Calculated properties

gas-phase EI fragmentation SnO(OH)2 + e⁻ → [SnO(OH)]⁺ (rearrangement ion) + OH + 2e⁻
functional: B2GP-PLYP-D3(BJ)//ωB97X-D3(BJ)
remark: not checked against measurements
Eth (thermochemical, 0 K): 11.83 eV

TiO2 in the rutile structure with Ga on 1 of the Ti sites and H on 1 of the interstitial sites in 16 formula units, energetically most favorable arrangement found, stress-free (P1), referred to the ideal rutile cell with a ≤ b
functional: DFT (PBEsol)
remark: the same calculation in r2SCAN+rVV10 missed its lab check; the rutile cell can't hold a distortion that may lower it; the cell is polar, so this may be a frozen ferroelectric's response; undoped rutile TiO2 comes out much too soft
frequency of the soft mode polarized along a: 61 cm-1
soft phonon frequency for polarization along b: 61 cm-1
ω_soft (E ∥ c): 45 cm-1
fractional soft-mode contribution to ε_ion along a: 0.11
soft-mode dielectric strength normalised to the sum over all polar phonons (E ∥ b): 0.37
Δε_soft/ε_ion along c: 0.64

amorphous phase of In-Ga-Zn-O with 1:2:1 cation stoichiometry, H atom (neighbours Ga at 1.64 Å (which has 3 O), Zn at 1.86 Å (4 O); nearest O at 2.81 and 2.87 Å) at an O vacancy holding one H (charge +1; as H on metal; the missing O was bonded to 1 In, 1 Ga and 1 Zn; nearest metals Ga at 1.7 Å, Zn at 1.9 Å, In at 2.9 Å, Zn at 3.5 Å and Ga at 3.5 Å)
functional: r2SCAN meta-GGA
remark: such values missed their lab check, which had only other elements; a learned potential made the glass; includes a lasting rearrangement of the glass
quadrupolar coupling C_Q(²H): 0.082 MHz
EFG tensor asymmetry: 0.03

gas-phase reaction SiCl3(iPr-amd) → SiCl3 + iPr-amd, iPr-amd: N,N'-diisopropylacetamidinato
functional: a collision-limit estimate on PBE0-D3(BJ)
remark: not checked against measurements
log10 k∞ (s⁻¹), upper bound, 200 °C: -23.1
log10 k∞ (s⁻¹), upper bound, 300 °C: -15.4
log10 k∞ (s⁻¹), upper bound, 400 °C: -10.0

rhombohedral Al5Mo [#167], Al_i defect
functional: RPBE
remark: the same calculation in r2SCAN missed its lab check on diffusion in compounds; a lower path may exist
Em along c: 0.37 eV
activation energy for diffusion along c (formation + migration), stoichiometric crystal at 300 °C: 4.65 eV

amorphous In-Zn oxide (In:Zn = 1:3), O atom (bonded to 1 In and 3 Zn at 1.91 to 2.22 Å), defect-free, quenched sample 3
functional: HSE06 on r²SCAN geometries
remark: such values missed their lab check; a learned potential made the glass
NQCC C_Q for ¹⁷O: 1.37 MHz

CH adsorbed on the Co (0001) facet
functional: optB88-vdW//rev-vdW-DF2
remark: the same calculation in rev-vdW-DF2 missed its lab check
formation energy relative to CH4(g) and H2(g): 1.05 eV

InGaZnO4 (amorphous, low density, 5.24 g/cm³), In atom (bonded to 6 O at 2.09 to 2.28 Å), non-defective cell, melt-quench realization 6
functional: LAK on r²SCAN geometries
remark: such values missed their lab check, which had only other elements; a learned potential made the glass
quadrupole coupling constant C_Q of ¹¹⁵In: -192 MHz

silyl-transfer reaction SiH3N(CH3)2 + SiHCl3 → SiH3SiCl3 + HN(CH3)2 in the gas phase
functional: r²SCAN-D4//ωB97X-D3(BJ)
remark: not checked against measurements; DFT didn't confirm the whole path
singlet TS enthalpy at 298 K with respect to the isolated reactants (step 1 of 2): 121.4 kJ/mol

clean W(110), reaction Mo(NtBu)2(NMe2)2 → Mo(NtBu)(NMe2)2* + NtBu* (Mo(NtBu)2(NMe2)2 = bis(tert-butylimido)bis(dimethylamido)molybdenum) at a full inhibitor layer of bis(dimethylamino)dimethylsilane (bound by SiMe2(NMe2)2 → SiC4H12N* + C2H6N*; 1.3 per nm²), 1.48 nm² slab cell, gas phase at 10 Pa
functional: transition-state theory on rev-vdW-DF2//r²SCAN+rVV10
remark: not checked against measurements; from a constrained structure, not a true saddle; the final products' energy is unknown; the inhibitors move aside, over an unknown barrier; with estimated vibrations
common logarithm of the net per-site reaction rate in s⁻¹ at 150 °C, competition from other reactions ignored: -60.5
common logarithm of the net per-site reaction rate in s⁻¹ at 250 °C, competition from other reactions ignored: -50.2
common logarithm of the net per-site reaction rate in s⁻¹ at 350 °C, competition from other reactions ignored: -43.2

amorphous HfO2 with 6.7×10¹⁴ OH/cm², H2 adsorbed on a full inhibitor layer of acetic acid (bound by AcOH + OH* → C2H3O2* + H2O; 6.7 per nm²), 1.19 nm² supercell
functional: optB88-vdW//r²SCAN+rVV10
remark: r2SCAN+rVV10 missed its lab check on layers' densities and losses; one patch of a glass that a learned potential made
adsorption energy of the intact molecule, negative when bound: -0.13 eV

Ti(NH2)F4* → Ti(HF)(NH)F3* on N/Ti-terminated TiN(100)
functional: RPBE//rev-vdW-DF2
remark: this method puts whole depositions too far uphill
energy change of the surface reaction, each species adsorbed on its own: 1.63 eV